A Na-for-Ca substitution (Na<sub>Ca</sub>) in Ca<sub>2</sub>Rh<sub>3</sub>CuSb<sub>4</sub> (#21) (1 of 6 replaced) was studied in DFT (r2SCAN), where its lattice parameter a equals 6.382 Å, its b lattice parameter equals 6.386 Å, its c-axis lattice parameter equals 10.51 Å, its ⟨d<sub>NN</sub>⟩ (dopant site, 18-fold coordination) equals 3.521 Å and its relative variation of the volume per atom equals 0.025 %.

A freestanding sheet of ordered InSe<sub>0.75</sub>S<sub>0.25</sub> was studied in DFT (r2SCAN), where its lattice parameter a equals 3.999 Å, its b lattice parameter equals 13.84 Å and its thickness t measured between outermost atomic centres equals 5.417 Å.